DFT results

Compound  Space group  Functional  Range-separation parameter [Å⁻¹]
GaBe$_{2}$CuTe$_{4}$  I$\bar{4}$  a fit to the RPA's screening (on r2SCAN's bands)  1.20